Compound & Space group & System & Method & Remark & Result \\
\hline
wurtzite AlN & P63mc & Ga on Al's site next to O on N's site, in its lowest form at each charge & HSE06 & not checked against measurements & relaxation volume for q = -1, E$_{F}$ at the VBM 6.6 Å³; relaxation volume (charge state -1, electron reservoir at the CBM) -0.4 Å³; linear strain dependence of the formation energy under in-plane biaxial tension on (001), defect charge -1, Fermi level pinned at the valence band edge -205 meV/%; rate of change of the formation energy with uniaxial-stress tensile strain along [100], q = -1, Fermi energy at the valence band edge, lowest value over orientations -90 meV/%; formation energy change per unit tensile strain under [100] uniaxial stress, highest value over orientations, q = -1, E$_{F}$ at the valence band maximum -39 meV/% \\
diamond cubic Si & Fd-3m & vacancy neighboring the Cl interstitial, most stable geometry for each charge state & DD-r²SCAN & - & relaxation volume for q = +2, E$_{F}$ at the VBM 11.2 Å³; relaxation volume (charge state +2, electron reservoir at the CBM) 5.8 Å³; min. slope of formation energy vs. (001) biaxial tensile strain across orientational variants of the defect, q = +2, E$_{F}$ = VBM -102 meV/%; biaxial strain coefficient of the defect formation energy ((001) plane, tensile positive), highest value over all orientations, charge state +2, Fermi energy at the valence-band edge -59 meV/%; rate of change of the formation energy with uniaxial-stress tensile strain along [110], q = +2, Fermi energy at the valence band edge, lowest value over orientations -48 meV/%; formation energy change per unit tensile strain under [110] uniaxial stress, highest value over orientations, q = +2, E$_{F}$ at the valence band maximum -9 meV/% \\
fluorite-type CoSi2 & Fm-3m & Rh on Co's site & RPBE & not checked against measurements & Ω$_{rel}$ 6.9 Å³; dE_f/dε for biaxial strain in the (001) plane, tension positive -55 meV/%; slope of defect formation energy vs. axial tensile strain, uniaxial stress in the [100] direction -17 meV/% \\
AlOs & Pm-3m & Os antisite on the Al site & r2SCAN & - & relaxation volume in a 108-site supercell 3.3 Å³; QTAIM charge of the Os antisite atom 0.03 e; magnetic moment of the antisite Os atom 1.19 μB \\
Al$_{3}$Ti & I4/mmm & Ru-for-Al substitution, Al 4d site, D0_22 structure & r2SCAN & - & relaxation volume in a 256-site supercell -2.4 Å³; nearest defect atom–Al distance 2.68 Å; QTAIM charge of the Ru defect atom -2.76 e \\
4H-SiC & P63mc & Te on Si's site next to a vacancy of Si, in the lowest form on its migration path & DD-r²SCAN & a rival form or path lies close; not checked against measurements & relaxation volume for q = +1, E$_{F}$ at the VBM -0.6 Å³; relaxation volume (charge state +1, electron reservoir at the CBM) -0.1 Å³ \\
Al5Mo & R-3c & interstitial Cl & r2SCAN & - & relaxation volume in a 192-site supercell 25.8 Å³; nearest defect atom–Al distance 2.23 Å \\
hexagonal La$_{2}$O$_{3}$ & - & H interstitial neighboring a native O interstitial, most stable geometry for each charge state & DD-r²SCAN & not checked against measurements & relaxation volume for q = +1, E$_{F}$ at the VBM 20.1 Å³; relaxation volume (charge state +1, electron reservoir at the CBM) 20.6 Å³; linear strain dependence of the formation energy under in-plane biaxial tension on (001), defect charge +1, Fermi level pinned at the valence band edge -156 meV/%; rate of change of the formation energy with uniaxial-stress tensile strain along [100], q = +1, Fermi energy at the valence band edge, lowest value over orientations -49 meV/%; formation energy change per unit tensile strain under [100] uniaxial stress, highest value over orientations, q = +1, E$_{F}$ at the valence band maximum 4 meV/% \\
alpha-Al2O3 & R-3c & Ag on Al's site, in its lowest form at each charge & DD-r²SCAN & not checked against measurements & relaxation volume for q = -1, E$_{F}$ at the VBM 11.5 Å³; relaxation volume (charge state -1, electron reservoir at the CBM) 3.5 Å³ \\
MoSi2 & I4/mmm & Zr on Mo's site & r2SCAN & - & relaxation volume in a 225-site supercell 8.6 Å³; nearest defect atom–Si distance 2.64 Å; QTAIM charge of the Zr defect atom 1.17 e \\
N$_{2}$OSi$_{2}$ & Cmc2$_{1}$ & F-for-O substitution neighboring the H interstitial, most stable geometry for each charge state & r2SCAN & not checked against measurements & relaxation volume for q = -2, E$_{F}$ at the VBM 4.8 Å³; relaxation volume (charge state -2, electron reservoir at the CBM) -16.5 Å³; linear strain dependence of the formation energy under in-plane biaxial tension on (001), defect charge -2, Fermi level pinned at the valence band edge -14 meV/%; dE_f/dε (uniaxial stress ∥ [100], tensile ε > 0, q = -2, E$_{F}$ = E$_{VBM}$) 0 meV/% \\
fcc Rh & - & Ni-vacancy complex, at the lowest point of the migration energy curve & PBEsol & this method missed its lab check & Ω$_{rel}$ -7.2 Å³ \\